## amorphous InGaZnO4, In atom (neighbours O at 2.10, 2.17, 2.21, 2.30 and 2.57 Å; nearest metal Zn at 3.05 Å; 1.95 Å from the defect) with the most spin in its sphere at an O vacancy holding one H (charge 0; as H on metal; the missing O was bonded to 2 In and 1 Zn; nearest metals In at 2.0 Å, In at 2.0 Å, Zn at 2.2 Å, Ga at 2.9 Å and Ga at 3.0 Å)
DFT (r2SCAN) results
remark: a learned potential made the glass; it may ionize in a larger cell; this form is never the stable one in HSE06
s-projected atomic spin population (PAW sphere): 0.082 electrons
atomic p spin population (PAW sphere): 0.054 electrons
on-site d spin population (PAW sphere): 0.010 electrons